compound & space group & system & theory & DOS near E$_{F}$ (about ±0.2 eV) [states/eV per atom] \\
\hline
epsilon-Ti$_{2}$N & - & +1.5% [110] uniaxial strain & WC & 0.497 \\
SrAu$_{2}$ZnGa & I$\bar{4}$m2, tetragonal & - & TM & 0.468 \\